First-principles data

HISS predicts that an As vacancy in the interfacial region of pseudomorphic Al0.25Ga0.75As on GaAs(001) (0.7 Å into the GaAs from interface 1, at a site bonded to 4 Ga) (remark: one site in one model; shallow levels aren't counted; the defect moves or rebonds away from this site) has a stable charge state at the VBM of GaAs of 3 e and a thermodynamically stable charge state at E_F = E_CBM in GaAs of -3 e. DFT (LDA) predicts that a bilayer of H-MoSeTe (Se-Mo-Te from the bottom) on H-MoSeTe (Te-Mo-Se from the bottom) sliding from AbA BcB to AbA CaC stacking (sites lettered from the bottom, anions in capitals) (remark: not checked against measurements; the LDA lacks long-range dispersion) has an interlayer binding energy of 14.73 meV/Å^2.